First-principles data

DFT (r2SCAN) run on Cs2PbSb2 (Ibam) finished: formation energy per atom = -0.45 eV atom⁻¹